Calculations on pyrochroite H2MnO2 [P-3m1] with rev-vdW-DF2 (remark: not the ground state) yield an E_form of -1.15 eV atom⁻¹. Experimentally, it has a formation enthalpy of -166.8 kcal/mol, or -1.447 eV/atom (298 K).

Calculations on CaHf2O6Sr [P4/mmm] with LDA (remark: doubtful: it includes the strain energy of another functional's geometry) yield an E_form of -3.83 eV atom⁻¹.